r2SCAN meta-GGA predicts that Pb2Sc9N6S2 in P-3m1, no. 164 has a calculated density of 5.67 g/cc, a ΔE vs. competing phases of 51 meV atom⁻¹, an energy of cohesion of 5.86 eV atom⁻¹ and a N(EF) of 0.21 per eV per atom.